Computed values

formula & symmetry & case & theory & remark & result \\
\hline
IGZO & Imma, #74 & - & SevenNet-l3i5 (machine-learned potential) & - & volume 12.1 Å³/atom \\
MnNi$_2$Li & Fm$\bar{3}$m, #225 & on the lattice of MnPd2Li & DFT-PBEsol & - & Debye temperature Θ$_D$ from the average sound velocity 325.2 K \\
Sc4CAs2 & I4/mmm & on the lattice of Sc4CSb2 & DFT (r2SCAN) & - & computed band-gap energy 0.00 eV \\
Freon 13 & Cmc2$_1$, #36 & at 6 GPa & HSE06+D3 & - & computed direct gap E$_g$,dir 8.787 eV \\
cubic perovskite SrNbO3 & Pm-3m & - & optB86b-vdW & - & N(E) within ~0.2 eV of E$_F$ 0.251 states/eV per atom \\
RuMo$_2$SiN$_2$ & P4mm, #99 & - & PET-OMat-S (machine-learned potential) & without LO-TO splitting & top zone-centre optical mode 524 cm^-1 \\
Ge$_4$Sn$_4$S$_2$Te$_5$Se & P2/m, #10 & - & PET-OMat-S (machine-learned potential) & without LO-TO splitting & top zone-centre optical mode 192 cm^-1 \\
PbLaFeSnO$_6$ & Pc, #7 & - & CAM-B3LYP & not the ground state & volume 12.9 Å³/atom \\